Task: estimate the DD-RSH-CAM result for a substitutional carbon dopant (C_Te) in trigonal tellurium in P3121 (remark: an unsure finite-size correction; a charge may not be stable; spin-orbit coupling matters here, and is left out; this method missed its lab check).
Answer: (0/1-) CTL below the CBM 0.30 eV and (1-/2-) CTL below the CBM 0.18 eV

Q: What does HISS give for V_O defect in amorphous In-Ga-Zn oxide, In/Ga/Zn = 3/1/1 (mean over samples) (remark: a learned potential made the glass; not checked against measurements; some of its traps are shallow in r2SCAN, and may ionise in a larger cell)?
A: The E_CBM − ε(+2/0), each charge state in its own ground-state site is -0.19 eV.

Task: estimate the DD-RSH-CAM result for a sodium substitutional on molybdenum (Na_Mo) in 2H-molybdenum disulfide (remark: a lower state may be missing).
Answer: (1-/2-) CTL below the CBM 0.49 eV

Task: estimate the DD-PBE0 result for O at an interstitial site in low-density amorphous InGaZnO4, ρ = 5.53 g cm⁻³ (at a site where it rests at charge 0 as a peroxide ion, with O bonded to In at 2.29 Å, In at 2.29 Å, and O bonded to In at 2.12 Å, In at 2.22 Å, In at 2.31 Å) (remark: a learned potential made the glass; not checked against measurements, and a related check on crystals missed; a single hole may be bound too weakly; one site in one model; a lower form exists).
Answer: (1-/2-) CTL below the CBM 1.87 eV and (1-/2-) CTL above the VBM 1.61 eV

Task: estimate the HSE06 result for interstitial H in amorphous In-Ga-Mg oxide (In:Ga:Mg = 1:1:1) (mean over sites) (remark: a learned potential made the glass; not checked against measurements; the RPA puts such levels lower in energy; some of its traps are shallow in r2SCAN, and may ionise in a larger cell).
Answer: (1+/1-) CTL below the CBM -0.27 eV and E_c − E(+1/-1), both charge states taken after any downhill hop -0.31 eV

Q: What does HSE06 give for interstitial O in amorphous In-Ga oxide (In:Ga = 1:1) (at a site where it rests at charge 0 as a peroxide ion, with O bonded to In at 2.26 Å, In at 2.31 Å, In at 2.41 Å, and O bonded to In at 2.16 Å, In at 2.30 Å) (remark: a learned potential made the glass; not checked against measurements, and a related check on crystals missed; the RPA puts such levels lower in energy; one site in one model)?
A: The (0/2-) CTL below the CBM is 1.10 eV.

Q: What does HSE06 (relaxed in HSE06) give for amorphous indium tin zinc oxide (In:Sn:Zn = 1:1:1 in atomic ratio) with interstitial hydrogen (150-atom sample no. 6) (remark: a learned potential made the glass; not checked against measurements; the RPA puts such levels lower in energy)?
A: The +1/-1 charge-state transition level measured downward from the CBM (each charge at its preferred site, non-hydride configurations excluded at -1) is -1.32 eV and the E_CBM − ε(+1/-1), each charge state in its own ground-state site is -0.80 eV.

Q: What does DD-PBE0 give for amorphous gallium zinc oxide (Ga:Zn = 1:2 in atomic ratio) with interstitial oxygen (at a site where it rests at charge 0 as a peroxide ion, with O bonded to Zn at 1.96 Å, Ga at 1.98 Å, and O bonded to Ga at 1.89 Å, Zn at 2.08 Å) (remark: a learned potential made the glass; not checked against measurements, and a related check on crystals missed; one site in one model)?
A: The (0/2-) CTL below the CBM is 2.18 eV and the (0/2-) CTL above the VBM is 1.80 eV.